DFT results

Mo thermal ALD on Mo(321) with MoCl4 as the precursor and O2 as the co-reactant, doses: 10 Pa for 2 s then 100 Pa for 10 s, with 5 s purges by a mean-field microkinetic model on optB88-vdW//rev-vdW-DF2 (worse than guessing on published processes) (remark: this model missed its lab check; every site acts as a step edge in the model; saturation is unsure, as dense layers rebuild the surface; no growth of Mo, with solid MoO2 favoured; that may be false, as this functional puts deposition too far uphill) → net growth per cycle (GPC) of Mo at 100 °C 0.00 atoms/nm², net growth per cycle (GPC) of Mo at 200 °C 0.00 atoms/nm²